According to HSEsol+SOC, HfIrCu (space group Cmcm) has a volume of 15.8 Å³ per atom. According to r2SCAN meta-GGA, Cs$_{3}$PS$_{3}$ (space group R3m, No. 160) (ε_[1$\bar{1}$00] = +0.75%, uniaxial) has a volume of 34.5 Å³ per atom. According to DFT (PBEsol), Sn4Si3C (space group P3m1) (+2.25% biaxial strain in the (0001) plane, other dimensions held) (remark: without LO-TO splitting) has an ω$_{max}$(Γ) of 520 1/cm. At the r²SCAN+D3(BJ) level, RbNa$_{2}$AgO$_{2}$ (space group Pnnm, No. 58) (remark: doubtful: it includes the strain energy of another functional's geometry) shows a formation energy from the elements of -1.13 eV atom⁻¹. According to DFT (PBEsol), SrMg$_{4}$Sc (space group F$\bar{4}$3m, No. 216) (remark: without LO-TO splitting) has an ω$_{max}$(Γ) of 323 1/cm. At the HSE06 hybrid DFT level, MgScCu$_{2}$ (space group Fm$\bar{3}$m, No. 225) (+2% (111) biaxial strain) shows a volume of 16.9 Å³ per atom. According to HSE06 hybrid DFT, Sr2Sc3InO8 (space group Cm) has a length of lattice vector a of 10.50 Å, a b of 3.199 Å, a length of lattice vector c of 10.63 Å, a crystal density of 5.146 g cm⁻³, a mean NN distance of 2.150 Å and a lattice angle β of the conventional cell of 90.20 degrees. At the r2SCAN meta-GGA level, Cr3Al (space group Fm-3m) (remark: doubtful; without LO-TO splitting) shows an ω$_{max}$(Γ) of 358 1/cm. At the r2SCAN meta-GGA level, YHSSe (space group P2$_{1}$/m, No. 11) shows a formation energy from the elements of -1.49 eV atom⁻¹. At the DFT (PBEsol) level, potassium oxide (K$_{2}$O) (space group P4$_{2}$/mnm, No. 136) shows a formation energy from the elements of -1.04 eV atom⁻¹. Experiment gives K2O (cubic, Fm-3m) a formation enthalpy of -363.2 kJ/mol (298.15 K). At the rVV10 level, SnZrSe$_{3}$Te (space group P3m1, No. 156) shows a volume of 28.0 Å³ per atom. At the DFT (PBEsol) level, cadmium diarsenide (CdAs$_{2}$) (space group I4$_{1}$22, No. 98) shows an elastic tensor component C$_{33}$ of 91.17 GPa, an elastic tensor component C$_{44}$ of 32.09 GPa and a Poisson's ratio (Voigt–Reuss–Hill average) of 0.304. At the rVV10 level, In$_{4}$BAs$_{4}$Sb (space group R3m, No. 160) (3 GPa) shows a calculated band gap of 0.00 eV. According to SCAN, Sn2GeSi5 (space group Cmm2) has a volume of 23.5 Å³ per atom. At the r2SCAN meta-GGA level, AuCu3 (space group P63/mmc) (on the lattice of PdCu3) shows a DOS within ~0.2 eV of E$_{F}$ of 0.304 states/eV per atom. At the r2SCAN meta-GGA level, Ta2WVC4 (space group Pmm2) shows a DOS within ~0.2 eV of E$_{F}$ of 0.715 states/eV per atom.